formula; space group; functional; remark; result
Ba3CdO4; Cmmm; LDA (VWN); doubtful; mh* (harmonic average over directions) 0.864 m0
Ag2CdO4; I41/a; LDA; doubtful; mh* (harmonic average over directions) 2.790 m0
GeBi2Se4; R3m; rVV10; doubtful: the gap is so narrow that the bands may be inverted; mh* (harmonic average over directions) 0.372 m0
SrPdO3; P63mc; PBEsol; -; "mh* (harmonic average over directions) 2.343 m0; Hill-averaged shear modulus GH 18.77 GPa; Young's modulus (Voigt–Reuss–Hill average) 51.68 GPa; C11 114.6 GPa; C12 36.11 GPa; C13 29.87 GPa"
Ba2Cd4P2SbAs; I4mm; LAK; -; mh* (harmonic average over directions) 0.357 m0
K2RbSc3Te6; Cm; r²SCAN; doubtful; mh* (harmonic average over directions) 0.358 m0
NaAgCd4Ga2Se8; Pm; PBEsol; -; "mh* (harmonic average over directions) 0.234 m0; Hill-averaged shear modulus GH 14.12 GPa; Young's modulus (Voigt–Reuss–Hill average) 38.61 GPa; frequency of the highest optical mode at Γ in the computed cell 256.5 cm^-1; energy relative to the composition-weighted average of AgCd2GaSe4 and NaCd2GaSe4 in their Pmn21 forms 2.765 meV atom⁻¹; Poisson's ratio (Hill) 0.368"
Rb2TlInTe2; Pm; HSE06; -; mh* (harmonic average over directions) 0.771 m0
Na2Sn2O5; C2/m; r2SCAN+D3(BJ)-ATM; doubtful; mh* (harmonic average over directions) 3.315 m0
Cs2KRbSe2; P-4m2; r²SCAN; doubtful; mh* (harmonic average over directions) 2.302 m0
KAgTe; P-6m2; vdW-DF3-opt2; doubtful: the gap is so narrow that the bands may be inverted; mh* (harmonic average over directions) 0.222 m0
Cu4Zn2Si2SeS7; Pm; r²SCAN; doubtful; mh* (harmonic average over directions) 0.756 m0
TiPb2O6; P-31m; WC; -; "mh* (harmonic average over directions) 0.367 m0; Hill-averaged shear modulus GH 72.49 GPa; Young's modulus (Voigt–Reuss–Hill average) 188.7 GPa; C11 272.0 GPa; C12 141.2 GPa"
AgCd2InS4; I-42m; PBEsol; -; "mh* (harmonic average over directions) 0.249 m0; Hill-averaged shear modulus GH 16.89 GPa; Young's modulus (Voigt–Reuss–Hill average) 46.45 GPa; C11 74.80 GPa; C12 56.23 GPa"
Mg2AlBiO6; R3; M11-L; doubtful; mh* (harmonic average over directions) 2.677 m0
Mg2SnGeN4; Pc; rev-vdW-DF2; -; mh* (harmonic average over directions) 0.515 m0
Li2InAlS2Se2; P1; PBEsol; -; "mh* (harmonic average over directions) 0.655 m0; Hill-averaged shear modulus GH 16.78 GPa; Young's modulus (Voigt–Reuss–Hill average) 44.09 GPa; Poisson's ratio (Hill) 0.314; polycrystalline longitudinal elastic wave velocity vl 4.218 km/s"
Ga2TeSSe; Cc; vdW-DF3-opt2; -; mh* (harmonic average over directions) 0.484 m0
NaAgS; P4/nmm; PBEsol; doubtful: the gap is so narrow that the bands may be inverted; mh* (harmonic average over directions) 0.185 m0
Na2MgZnAs2; P-4m2; MS2; -; mh* (harmonic average over directions) 0.223 m0
Ga4BAs5; I-4m2; PBEsol; -; "mh* (harmonic average over directions) 0.103 m0; Hill-averaged shear modulus GH 49.32 GPa; Young's modulus (Voigt–Reuss–Hill average) 122.3 GPa; C11 149.7 GPa; C12 28.36 GPa"
Na2YScTe4; P2/m; r²SCAN; -; "mh* (harmonic average over directions) 0.337 m0; frequency of the highest optical mode at Γ in the computed cell 225.8 cm^-1"
K2SnH6; P-3m1; r2SCAN+D3(BJ); -; mh* (harmonic average over directions) 0.765 m0
AgZn2AlS4; I-42m; r²SCAN; -; mh* (harmonic average over directions) 0.708 m0